DFT results

According to scalar-relativistic r2SCAN, a single gas-phase pair of neutral Ti and In atoms (lowest state found, E(AB) − E(A) − E(B)) (remark: not checked against measurements) has an energy relative to the separated atoms at R = 0.6 Å of 1026.6 eV, an energy relative to the separated atoms at R = 0.7 Å of 586.2 eV, an energy relative to the separated atoms at R = 0.8 Å of 354.5 eV and an energy relative to the separated atoms at R = 0.9 Å of 225.8 eV.
According to scalar-relativistic MP2, a single gas-phase pair of neutral Zr and Os atoms (lowest state found, E(AB) − E(A) − E(B)) (remark: not checked against measurements; lacks spin-orbit coupling, which matters here; less sure, as one determinant describes the pair poorly; far from CCSD(T), as second order isn't enough) has an energy relative to the separated atoms at R = 1.5 Å of 9.076 eV.
According to scalar-relativistic LDA, a single gas-phase pair of neutral N and Ne atoms (lowest state found, E(AB) − E(A) − E(B)) (remark: not checked against measurements) has an energy relative to the separated atoms at R = 1.3 Å of 4.920 eV, an energy relative to the separated atoms at R = 1.4 Å of 3.961 eV, an energy relative to the separated atoms at R = 1.5 Å of 3.385 eV, an energy relative to the separated atoms at R = 1.6 Å of 2.234 eV, an energy relative to the separated atoms at R = 1.8 Å of 0.926 eV and an energy relative to the separated atoms at R = 2 Å of 0.347 eV.
At the scalar-relativistic LDA level, a single gas-phase pair of neutral Sb and Hf atoms (lowest state found, E(AB) − E(A) − E(B)) (remark: not checked against measurements; lacks spin-orbit coupling, which matters here) shows an energy relative to the separated atoms at R = 1.8 Å of 6.831 eV, an energy relative to the separated atoms at R = 2 Å of -0.056 eV, an energy relative to the separated atoms at R = 2.2 Å of -3.076 eV and an energy relative to the separated atoms at R = 2.4 Å of -4.067 eV.
At the scalar-relativistic LDA level, a single gas-phase pair of neutral B and Pt atoms (lowest state found, E(AB) − E(A) − E(B)) (remark: not checked against measurements) shows an energy relative to the separated atoms at R = 0.5 Å of 609.4 eV, an energy relative to the separated atoms at R = 0.6 Å of 341.7 eV and an energy relative to the separated atoms at R = 0.7 Å of 197.8 eV.
According to scalar-relativistic Hartree-Fock, a single gas-phase pair of neutral Ni and Ta atoms (lowest state found, E(AB) − E(A) − E(B)) (remark: not checked against measurements; lacks spin-orbit coupling, which matters here) has an energy relative to the separated atoms at R = 1.6 Å of 10.91 eV, an energy relative to the separated atoms at R = 1.8 Å of 6.021 eV and an energy relative to the separated atoms at R = 2 Å of 2.985 eV.
According to scalar-relativistic CCSD(T), an isolated pair of neutral H and La atoms (lowest electronic state found, relative to the separate atoms) (remark: not checked against measurements; less sure, as one determinant describes the pair poorly) has an energy relative to the separated atoms at R = 0.1 Å of 3817.4 eV and an energy relative to the separated atoms at R = 0.125 Å of 2651.1 eV.
According to scalar-relativistic r2SCAN, a single gas-phase pair of neutral Ti and Zr atoms (lowest state found, E(AB) − E(A) − E(B)) (remark: not checked against measurements; r2SCAN's free Ti atom has a configuration that isn't the lowest in CCSD(T); r2SCAN's free Zr atom has a configuration that isn't the lowest in CCSD(T)) has an energy relative to the separated atoms at R = 0.9 Å of 185.4 eV, an energy relative to the separated atoms at R = 1 Å of 115.7 eV, an energy relative to the separated atoms at R = 1.1 Å of 71.66 eV, an energy relative to the separated atoms at R = 1.2 Å of 43.91 eV, an energy relative to the separated atoms at R = 1.3 Å of 26.16 eV and an energy relative to the separated atoms at R = 1.4 Å of 14.76 eV.
At the scalar-relativistic r2SCAN level, a single gas-phase pair of neutral Si and V atoms (lowest state found, E(AB) − E(A) − E(B)) (remark: not checked against measurements; r2SCAN's free V atom has a configuration that isn't the lowest in CCSD(T)) shows an energy relative to the separated atoms at R = 0.8 Å of 173.2 eV, an energy relative to the separated atoms at R = 0.9 Å of 107.8 eV, an energy relative to the separated atoms at R = 1 Å of 65.57 eV, an energy relative to the separated atoms at R = 1.1 Å of 40.21 eV, an energy relative to the separated atoms at R = 1.2 Å of 25.00 eV and an energy relative to the separated atoms at R = 1.3 Å of 15.66 eV.
At the scalar-relativistic Hartree-Fock level, a single gas-phase pair of neutral Mg and Au atoms (lowest state found, E(AB) − E(A) − E(B)) (remark: not checked against measurements) shows an energy relative to the separated atoms at R = 1.2 Å of 50.33 eV, an energy relative to the separated atoms at R = 1.3 Å of 32.67 eV, an energy relative to the separated atoms at R = 1.4 Å of 21.28 eV, an energy relative to the separated atoms at R = 1.5 Å of 13.84 eV, an energy relative to the separated atoms at R = 1.6 Å of 8.901 eV and an energy relative to the separated atoms at R = 1.8 Å of 3.339 eV.
According to scalar-relativistic Hartree-Fock, a single gas-phase pair of neutral Si and Zr atoms (lowest state found, E(AB) − E(A) − E(B)) (remark: not checked against measurements) has an energy relative to the separated atoms at R = 0.5 Å of 1116.9 eV, an energy relative to the separated atoms at R = 0.6 Å of 627.4 eV, an energy relative to the separated atoms at R = 0.7 Å of 385.2 eV, an energy relative to the separated atoms at R = 0.8 Å of 253.6 eV, an energy relative to the separated atoms at R = 0.9 Å of 171.9 eV and an energy relative to the separated atoms at R = 1 Å of 114.5 eV.
According to scalar-relativistic MP2, a single gas-phase pair of neutral Kr and Ba atoms (lowest state found, E(AB) − E(A) − E(B)) (remark: not checked against measurements) has an energy relative to the separated atoms at R = 4 Å of 0.057 eV.
At the scalar-relativistic MP2 level, a single gas-phase pair of neutral Mg and Kr atoms (lowest state found, E(AB) − E(A) − E(B)) (remark: not checked against measurements) shows an energy relative to the separated atoms at R = 1.8 Å of 5.706 eV, an energy relative to the separated atoms at R = 2 Å of 3.095 eV, an energy relative to the separated atoms at R = 2.2 Å of 1.793 eV, an energy relative to the separated atoms at R = 2.4 Å of 1.096 eV, an energy relative to the separated atoms at R = 2.6 Å of 0.689 eV and an energy relative to the separated atoms at R = 2.8 Å of 0.432 eV.
According to scalar-relativistic MP2, an isolated pair of neutral Ni and Ru atoms (lowest electronic state found, relative to the separate atoms) (remark: not checked against measurements; far from CCSD(T), as second order isn't enough) has an energy relative to the separated atoms at R = 1.4 Å of 10.31 eV, an energy relative to the separated atoms at R = 1.5 Å of 4.052 eV, an energy relative to the separated atoms at R = 1.6 Å of 1.049 eV and an energy relative to the separated atoms at R = 1.8 Å of -3.905 eV.
According to scalar-relativistic Hartree-Fock, a single gas-phase pair of neutral Na and Sc atoms (lowest state found, E(AB) − E(A) − E(B)) (remark: not checked against measurements) has an energy relative to the separated atoms at R = 0.9 Å of 89.68 eV, an energy relative to the separated atoms at R = 1 Å of 63.50 eV, an energy relative to the separated atoms at R = 1.1 Å of 44.46 eV, an energy relative to the separated atoms at R = 1.2 Å of 30.88 eV, an energy relative to the separated atoms at R = 1.3 Å of 21.56 eV and an energy relative to the separated atoms at R = 1.4 Å of 15.22 eV.
At the scalar-relativistic PBE0 level, a single gas-phase pair of neutral Si and Ge atoms (lowest state found, E(AB) − E(A) − E(B)) (remark: not checked against measurements) shows an energy relative to the separated atoms at R = 0.2 Å of 8525.4 eV, an energy relative to the separated atoms at R = 0.25 Å of 5336.6 eV, an energy relative to the separated atoms at R = 0.3 Å of 3480.5 eV, an energy relative to the separated atoms at R = 0.35 Å of 2345.5 eV, an energy relative to the separated atoms at R = 0.4 Å of 1640.2 eV and an energy relative to the separated atoms at R = 0.45 Å of 1188.7 eV.